DFT results

1. Sr₃Mg₂Al₄ (space group C2/m): vdW-DF3-opt1 (remark: doubtful: it includes the strain energy of another functional's geometry) formation energy per atom -0.2 eV atom⁻¹
2. ordered In₀.₈Ga₀.₂As₀.₂Sb₀.₈ (space group R3m), (112̄0) surface, 6.7 Å slab: PBEsol surface energy per unit area 0.5 J m-2
3. Ag8CuIn5 (space group P3m1), Pt substituting for Ag (site 2 of 8), 12.5% Pt: HISS DOS within ~0.4 eV of E_F 0.262 states/eV per atom
4. Cs2CuAuCl2Br4 (space group I4/mmm), (100) surface, 14.9 Å film: HSE06 calculated minimum direct band gap 1.586 eV
5. Cd₃S₂Te (space group Imm2): PBEsol calculated band gap 0.5 eV
6. MgSc₂N (space group P6₃/mmc): PET-OMat-S (machine-learned potential) formation energy per atom -1.0 eV atom⁻¹
7. NaYTl₂Cl₆ (space group R3̄), (112̄0) surface, 15.0 Å slab: HSE06 E_vac − E_CBM 2.8 eV
8. FeNb2S6 (space group C2/m), sheet, 1 layer: HSE06 (remark: doubtful: the cells may be in different spin or electronic states, so their differences needn't come from the stated change) magnetic moment per atom 0.2 μB per atom
9. Hf2SnSSe5 (space group Cm), sheet, 2 layers: HISS calculated minimum direct band gap 1.748 eV
10. BaRu2Ge2 (space group Fddd), (100) surface, 9.5 Å film: HSE06 work function Φ 3.8 eV
11. MgLaPd₂ (space group R3̄m): PBEsol minimum optical phonon frequency ω_min at the Γ point (imaginary modes negative) 90.54 cm⁻¹
12. Co₃NiAs₃S₅ (space group R3), point defect Cu(Co), substituted fraction x = 1/6: HSE06 ΔE_sub 0.5 eV
13. W₂Mo, (101) film, roughly 12 Å in thickness, a {310} face of the cubic parent, outermost tungsten substituted with chromium: optB86b-vdW work function Φ 4.3 eV
14. Ge₅Si₂C (space group Cmm2), point defect N(C), substituted fraction x = 1/4: PBEsol ΔE_sub -0.4 eV
15. Ga5P2Sb3 (space group Imm2), (010) surface, 10.3 Å film: HSE06 surface energy per unit area 0.5 J m-2
16. ordered In₀.₇₅Al₀.₂₅P₀.₈₇₅Sb₀.₁₂₅ (space group R3m): r2SCAN cell length a 4.149 Å, unit-cell parameter c 81.91 Å